DFT results

WReTe4 (P21/m) | rev-vdW-DF2 | density 9.470 g cm⁻³ | average nearest-neighbor distance 2.721 angstrom | cell parameter a 6.285 angstrom | lattice parameter b 3.475 angstrom | lattice parameter c 14.18 angstrom | cell angle beta (conventional cell) 94.46 °